First-principles data

formula  symmetry  system  functional  remark  result
Ni$_{2}$Si  Pnma, orthorhombic  randomly located oxygen interstitial defects (O_i), defect-to-lattice-site ratio 3.1:100  PBEsol  -  minimum O–O nearest-neighbor distance 3.56 Å; d$_{min}$(O–Si) 1.73 Å; d$_{min}$(O–Ni) 2.01 Å; minimum Si–Si nearest-neighbor distance 2.84 Å; d$_{min}$(Si–Ni) 2.14 Å; minimum Ni–Ni nearest-neighbor distance 2.38 Å
TaSi$_{2}$  P6$_{2}$22, hexagonal  randomly located oxygen interstitial defects (O_i), defect-to-lattice-site ratio 3.2:100  PBEsol  the interstitials may not be on their most stable site  minimum O–O nearest-neighbor distance 2.37 Å; d$_{min}$(O–Ta) 2.02 Å; d$_{min}$(O–Si) 1.65 Å; minimum Ta–Ta nearest-neighbor distance 3.04 Å; d$_{min}$(Ta–Si) 2.44 Å; minimum Si–Si nearest-neighbor distance 2.31 Å
Al  Fm$\bar{3}$m, cubic  randomly located oxygen interstitial defects (O_i), defect-to-lattice-site ratio 2.9:100  PBEsol  -  minimum O–O nearest-neighbor distance 2.70 Å; d$_{min}$(O–Al) 1.86 Å; minimum Al–Al nearest-neighbor distance 2.69 Å
Pd$_{2}$Si  P$\bar{6}$2m, hexagonal  randomly located oxygen interstitial defects (O_i), defect-to-lattice-site ratio 12.2:100  PBEsol  from only two cells; the lattice partly rebuilt itself on relaxing; a cell changed shape, which a film might not allow  minimum O–O nearest-neighbor distance 2.68 Å; d$_{min}$(O–Si) 1.64 Å; d$_{min}$(O–Pd) 2.12 Å; minimum Si–Si nearest-neighbor distance 2.91 Å; d$_{min}$(Si–Pd) 2.24 Å; minimum Pd–Pd nearest-neighbor distance 2.60 Å
Ti  P6$_{3}$/mmc, hexagonal  randomly located oxygen interstitial defects (O_i), defect-to-lattice-site ratio 12.0:100  PBEsol  -  minimum O–O nearest-neighbor distance 2.89 Å; d$_{min}$(O–Ti) 2.02 Å; minimum Ti–Ti nearest-neighbor distance 2.77 Å
Al3Zr  I4/mmm  randomly placed interstitial O atoms, D023 structure, 2.9 per 100 lattice sites  PBEsol  -  minimum O–O nearest-neighbor distance 2.56 Å; d$_{min}$(O–Zr) 2.16 Å; d$_{min}$(O–Al) 1.82 Å; minimum Zr–Zr nearest-neighbor distance 3.87 Å; d$_{min}$(Zr–Al) 2.77 Å; minimum Al–Al nearest-neighbor distance 2.65 Å